Computed values

DFT-r2SCAN run on amorphous-phase Ga₂O₃, O atom (bonded to 3 Ga; 2.82 Å from the defect) at an O vacancy with one H 2.4 Å away (charge -1; as H on metal; the missing O was bonded to 4 Ga; the metals nearest to the vacant site are Ga at 1.2 Å, Ga at 1.5 Å, Ga at 3.2 Å, Ga at 3.4 Å and Ga at 3.4 Å) (remark: not checked against measurements; a learned potential made the glass; metals trap two of the electrons; without the cell's charged background, about 0.2 eV higher per unit of positive charge; with the core hole its sign may differ) finished: O 1s XPS binding energy shift (initial-state approximation) referenced to the mean of all O sites in the defect-free film = 0.42 eV, initial-state O 1s core-level binding energy shift relative to the same atom in the defect-free structure = 0.11 eV
HISS run on β-silicon nitride, Vac_Si–Hᵢ complex, overall spin moment 0 μB when the defect charge is -1, 1 μB when it is -2, metastable arrangement when it is -2 (remark: a lower electronic state was found; one charge is never the lowest (negative U); such values missed their lab check) finished: E_rel (q = -1, from the q = -2 geometry) = 2.96 eV, E_rel (q = -2, from the q = -1 geometry) = 3.45 eV